First-principles data

Within r2SCAN+rVV10, InAlI4 (#11) is found to have a computed E_gap of 3.0 eV.